Calculated properties

MS1 run on Rb2NaZrOF5 (space group I4mm), neutral Na-on-Rb antisite, 30-atom cell, from the pure elements finished: defect formation energy = 0.63 eV
rev-vdW-DF2 run on Ta4NbMo2C7 (space group Cm), neutral C vacancy (next to 1 Mo, 2 Nb and 3 Ta), 42-atom cell, from the pure elements (remark: doubtful: it includes the strain energy of another functional's geometry) finished: defect formation energy = 0.45 eV